- gas-phase reaction As(SMe)3 → As(SMe)2 + SMe: a collision-limit estimate on r2SCAN-D4//PBE0-D3(BJ) (remark: not checked against measurements) log10 of an upper bound on the high-pressure rate constant in s⁻¹ (200 °C) -6.1, log10 of an upper bound on the high-pressure rate constant in s⁻¹ (300 °C) -1.7, log10 of an upper bound on the high-pressure rate constant in s⁻¹ (400 °C) 1.4
- gas-phase reaction [SnF4]2 → 2 SnF4: a collision-limit estimate on ωB97M(2)//PBE0-D3(BJ) (remark: not checked against measurements) log10 of an upper bound on the high-pressure rate constant in s⁻¹ (200 °C) 9.7, log10 of an upper bound on the high-pressure rate constant in s⁻¹ (300 °C) 11.1, log10 of an upper bound on the high-pressure rate constant in s⁻¹ (400 °C) 12.1
- the gas-phase reaction BCl2(NHMe) → BCl2 + NHMe: a collision-limit estimate on r2SCAN-D4//PBE0-D3(BJ) (remark: not checked against measurements) log10 of an upper bound on the high-pressure rate constant in s⁻¹ (200 °C) -36.9, log10 of an upper bound on the high-pressure rate constant in s⁻¹ (300 °C) -27.1, log10 of an upper bound on the high-pressure rate constant in s⁻¹ (400 °C) -20.2
- gas-phase reaction ZrCl3(acac) → ZrCl2(acac) + Cl, acac: acetylacetonato: a collision-limit estimate on CCSD(T)//PBE0-D3(BJ) (remark: not checked against measurements) log10 of an upper bound on the high-pressure rate constant in s⁻¹ (200 °C) -28.1, log10 of an upper bound on the high-pressure rate constant in s⁻¹ (300 °C) -20.3, log10 of an upper bound on the high-pressure rate constant in s⁻¹ (400 °C) -14.8
- gas-phase reaction [Zn(NEt2)2]2 → 2 Zn(NEt2)2: a collision-limit estimate on ωB97M-V//PBE0-D3(BJ) (remark: not checked against measurements) log10 of an upper bound on the high-pressure rate constant in s⁻¹ (200 °C) 4.7, log10 of an upper bound on the high-pressure rate constant in s⁻¹ (300 °C) 7.4, log10 of an upper bound on the high-pressure rate constant in s⁻¹ (400 °C) 9.2
- gas-phase reaction LaMeCl2 → LaCl2 + Me: a collision-limit estimate on ωB97M-V//PBE0-D3(BJ) (remark: not checked against measurements) log10 of an upper bound on the high-pressure rate constant in s⁻¹ (200 °C) -14.5, log10 of an upper bound on the high-pressure rate constant in s⁻¹ (300 °C) -9.0, log10 of an upper bound on the high-pressure rate constant in s⁻¹ (400 °C) -5.2
- gas-phase reaction GeF2Cl2 → GeFCl2 + F: a collision-limit estimate on CCSD(T)//PBE0-D3(BJ) (remark: not checked against measurements) log10 of an upper bound on the high-pressure rate constant in s⁻¹ (200 °C) -38.7, log10 of an upper bound on the high-pressure rate constant in s⁻¹ (300 °C) -28.9, log10 of an upper bound on the high-pressure rate constant in s⁻¹ (400 °C) -22.0
- the gas-phase reaction [ZnMeCl]2 → 2 ZnMeCl: a collision-limit estimate on CCSD(T)//PBE0-D3(BJ) (remark: not checked against measurements) log10 of an upper bound on the high-pressure rate constant in s⁻¹ (200 °C) 8.4, log10 of an upper bound on the high-pressure rate constant in s⁻¹ (300 °C) 9.8, log10 of an upper bound on the high-pressure rate constant in s⁻¹ (400 °C) 10.7
- the gas-phase reaction PbI2 → PbI + I: a collision-limit estimate on PBE0-D3(BJ) (remark: not checked against measurements; spin-orbit coupling is treated only roughly) log10 of an upper bound on the high-pressure rate constant in s⁻¹ (200 °C) -8.8, log10 of an upper bound on the high-pressure rate constant in s⁻¹ (300 °C) -4.6, log10 of an upper bound on the high-pressure rate constant in s⁻¹ (400 °C) -1.6
- gas-phase reaction GeH2(NH3) → GeH2 + NH3: a collision-limit estimate on ωB97M-V//PBE0-D3(BJ) (remark: not checked against measurements) log10 of an upper bound on the high-pressure rate constant in s⁻¹ (200 °C) 6.8, log10 of an upper bound on the high-pressure rate constant in s⁻¹ (300 °C) 8.5, log10 of an upper bound on the high-pressure rate constant in s⁻¹ (400 °C) 9.7
- gas-phase reaction SnMe3(hfac) → SnMe3 + hfac, hfac: hexafluoroacetylacetonato: a collision-limit estimate on PBE0-D3(BJ) (remark: not checked against measurements) log10 of an upper bound on the high-pressure rate constant in s⁻¹ (200 °C) -18.2, log10 of an upper bound on the high-pressure rate constant in s⁻¹ (300 °C) -11.5, log10 of an upper bound on the high-pressure rate constant in s⁻¹ (400 °C) -6.8
- gas-phase reaction Zn(iPr-fmd)2 → Zn(iPr-fmd) + iPr-fmd, iPr-fmd: N,N'-diisopropylformamidinato: a collision-limit estimate on r2SCAN-D4//PBE0-D3(BJ) (remark: not checked against measurements) log10 of an upper bound on the high-pressure rate constant in s⁻¹ (200 °C) -17.2, log10 of an upper bound on the high-pressure rate constant in s⁻¹ (300 °C) -10.4, log10 of an upper bound on the high-pressure rate constant in s⁻¹ (400 °C) -5.6
- the gas-phase reaction Al(OMe)3 → Al(OMe)2 + OMe: a collision-limit estimate on ωB97M(2)//PBE0-D3(BJ) (remark: not checked against measurements) log10 of an upper bound on the high-pressure rate constant in s⁻¹ (200 °C) -32.7, log10 of an upper bound on the high-pressure rate constant in s⁻¹ (300 °C) -23.6, log10 of an upper bound on the high-pressure rate constant in s⁻¹ (400 °C) -17.2
- the gas-phase reaction V(NtBu)(NEt2)3 → V(NtBu)(NEt2)2 + NEt2: a collision-limit estimate on ωB97M-V//PBE0-D3(BJ) (remark: not checked against measurements) log10 of an upper bound on the high-pressure rate constant in s⁻¹ (200 °C) -7.5, log10 of an upper bound on the high-pressure rate constant in s⁻¹ (300 °C) -2.4, log10 of an upper bound on the high-pressure rate constant in s⁻¹ (400 °C) 1.1
- the gas-phase reaction IrI → Ir + I: a collision-limit estimate on r2SCAN-D4//PBE0-D3(BJ) (remark: not checked against measurements; spin-orbit coupling is treated only roughly) log10 of an upper bound on the high-pressure rate constant in s⁻¹ (200 °C) -14.5, log10 of an upper bound on the high-pressure rate constant in s⁻¹ (300 °C) -9.4, log10 of an upper bound on the high-pressure rate constant in s⁻¹ (400 °C) -5.8
- the gas-phase reaction BiCl2(NEt2) → BiCl2 + NEt2: a collision-limit estimate on ωB97M-V//PBE0-D3(BJ) (remark: not checked against measurements) log10 of an upper bound on the high-pressure rate constant in s⁻¹ (200 °C) -0.3, log10 of an upper bound on the high-pressure rate constant in s⁻¹ (300 °C) 3.2, log10 of an upper bound on the high-pressure rate constant in s⁻¹ (400 °C) 5.6